DFT results

1. silicon-I, C_i defect, +1 charge state with 1 unpaired e⁻: DFT-HSE06 (remark: from a small supercell, whose images affect the defect strongly) on-site IFC of C (softest axis) 3.9 eV/Å², middle eigenvalue of the on-site force-constant matrix of C 26.6 eV/Å², on-site spring constant k_max of carbon in the direction of greatest stiffness 26.9 eV/Å²
2. amorphous InGaZnO4 of low density (5.24 g/cm³), Ga atom (bonded to 4 O; 3.57 Å from the defect) at an O vacancy holding two H (charge 0; as two H on metals; the missing O was bonded to 1 In, 1 Ga and 1 Zn; nearest metals Ga at 1.7 Å, Zn at 1.8 Å, In at 2.7 Å, Zn at 2.8 Å and In at 3.5 Å): DFT-r2SCAN (remark: such values missed their lab check; a learned potential made the glass) ⁷¹Ga NMR quadrupolar coupling parameter C_Q 10.5 MHz, asymmetry parameter η of the electric field gradient tensor 0.55
3. cobalt disilicide in Fm-3m, free-standing 0.6 nm diameter [100] nanowire, 12 atoms per unit cell, composition Co4Si8: RPBE on rescaled r²SCAN geometries (remark: partly reconstructed from the ideal cut) maximum atomic magnetic moment 0.78 μ_B, lowest signed atom-resolved magnetic moment (positive along the largest moment) -0.01 μ_B, sum of local magnetic moments per 12-atom cell 1.19 μ_B
4. bixbyite indium oxide, N_O defect, charge 0, spin 1/2, about C1 symmetry, nucleus: In with 5 O at 2.17 to 2.21 Å and 1 N at 2.19 Å, 2.19 Å from the atom with the most spin: DD-PBE0 on HSE06 geometries (remark: the isotropic part lacks core polarization) isotropic part of the ¹¹⁵In hyperfine interaction -162 MHz, axial component of the ¹¹⁵In hyperfine tensor, (A∥ − a_iso)/2 -2.37 MHz
5. amorphous Ga-Zn oxide (Ga:Zn = 1:1), O atom (bonded to 2 Ga and 1 Zn at 1.83 to 2.01 Å), defect-free, quenched sample 2: DFT-r2SCAN (remark: such values missed their lab check; a learned potential made the glass) electric quadrupole coupling constant C_Q of the O-17 nucleus 6.10 MHz, asymmetry parameter η of the electric field gradient tensor 0.72
6. clean (110)-oriented RuAl surface, surface Ru atom (bonded to 6 Al and 4 Ru, and to Cl of the adsorbate; 0.1 Å above the adsorbate-free surface's top heavy atom) beside reacted HCl (split into Cl (on Al and Ru) and H (on Ru)), adsorbed at a surface density of 1.00 × 10¹⁴ per cm²: r²SCAN ΔSCF on r²SCAN+rVV10 geometries (remark: its lab check passed, but had no case like this; its calibration, in a metal, may not carry over; other products may be lower) ruthenium 3d5/2 electron binding energy below the Fermi level after calibration against a single experimental peak 278.67 eV
7. SiOCH, modeled as methylated amorphous SiO2 with 2.8 Si-CH3 and 1.4 OH per nm², H2 adsorbed on a full inhibitor layer of acetic acid (bound by AcOH + OH* → C2H3O2* + H2O; 0.7 per nm²), A = 1.45 nm² per cell: r²SCAN+rVV10 (remark: one patch of a glass that a learned potential made; the slab may have a lower form) closest H···O contact, H of the molecule to O of the surface 2.69 Å, net molecular charge in the adsorbed state (Bader partitioning) 0.00 e
8. O2 adsorbed on OH-terminated 4H-SiC(0001), with one OH on each top Si atom, associative (non-dissociative) adsorption at 1.02 nm⁻²: ωB97M-V//r²SCAN+rVV10 (remark: not checked against measurements; an idealized termination) adsorption energy (negative if bound) -0.12 eV
9. I/Al(111) with 4.8 I atoms nm⁻² adsorbed on the originally clean surface, removal of one surface atom as AlI(g), surface area of 0.83 nm² per cell: r²SCAN+rVV10 (remark: not checked against measurements; an upper bound) removal energy of the most easily removed site found, with surface species providing any ligands 2.66 eV
10. amorphous WSi2 (a-WSi2), prepared by melt quenching, static atoms: PBEsol + Kubo-Greenwood (remark: the same calculation in r2SCAN missed its lab check on glasses; the true value may be far higher, owing to localization; such Si-rich glasses come out far too low; not fully relaxed; a learned potential made the glass) ρ_0 289 μΩ·cm
11. formation of [ZnBr(H2O)5]⁺ from [Zn(H2O)6]²⁺ and Br⁻ in water with loss of H2O: LC-ωPBE-D3(BJ)/SMD//B3LYP-D4 with no outer waters (remark: the same calculation in ωB97M-V/SMD missed its lab check; the method's mean absolute error on like measurements is 8.8 log units) log10 K_assoc at T = 25 °C 6.5
12. adsorbed IrF2 on Al/Ir-terminated IrAl(110): rev-vdW-DF2 q_Bader(ads) -1.15 e, adsorption-induced work function shift Δφ for a surface area of 1.02 nm² per adsorbate -0.12 eV, upper end of the adsorbate's harmonic vibrational spectrum 475 cm-1